compound; space group; system; functional; remark; result
homogeneous gas reaction in which MoBr4 and Si2H6 swap ligands to yield MoHBr3 and SiH3SiH2Br; -; -; transition-state theory with Eckart tunneling on ωB97M-V//ωB97X-D3(BJ); not checked against measurements; "log10 of the fraction of collisions leading to reaction at 100 °C (high-pressure limit) -17.7; log10 of the fraction of collisions leading to reaction at 200 °C (high-pressure limit) -14.9; log10 of the fraction of collisions leading to reaction at 300 °C (high-pressure limit) -13.1; log10 of the fraction of collisions leading to reaction at 400 °C (high-pressure limit) -11.8"
ordered Sc0.125Al0.875N; No. 8; carbon replacing scandium (C_Sc), chemically ordered alloy; r²SCAN; -; "Q_Bader(C), q = +1 1.00 e; Q_Bader(C), q = 0 0.85 e; Q_Bader(C), q = -1 0.17 e"